First-principles data

[PBEsol] CO₄Si in P2₁, No. 4, +2.4% equibiaxial strain in (001): longest O–neighbour distance in the first coordination sphere = 1.629 Å, lattice strain Δd/d0 of the (001) planes = -1.037 %
[PBE] Pb2ZrHfO6 in Pmm2, +0.8% uniaxial strain along [001]: longest O–neighbour distance in the first coordination sphere = 2.112 Å, ⟨ε⊥⟩ = -0.223 %
[PBE] tungsten ruthenium oxide (WRuO₄) in Cmmm, No. 65, -2% equibiaxial strain in (010): longest O–neighbour distance in the first coordination sphere = 2.026 Å, lattice strain Δd/d0 of the (010) planes = 0.788 %
[PBE] barium zirconium titanium oxide (Ba₃ZrTi₂O₉) in Cmmm, No. 65, +3% uniaxial strain parallel to [100]: longest O–neighbour distance in the first coordination sphere = 2.146 Å, ⟨ε⊥⟩ = -0.645 %
[r²SCAN] hafnium tungsten oxide (HfWO₅) in Pmm2, No. 25, +2% equibiaxial strain in (001): longest O–neighbour distance in the first coordination sphere = 2.176 Å, lattice strain Δd/d0 of the (001) planes = -0.658 %
[PBE] thortveitite-type cadmium diarsenate in C2/m, No. 12, +1.5% equibiaxial strain in (001): longest O–neighbour distance in the first coordination sphere = 1.768 Å, lattice strain Δd/d0 of the (001) planes = -1.829 %
[PBEsol] TiO2 in Pnma: longest O–neighbour distance in the first coordination sphere = 1.976 Å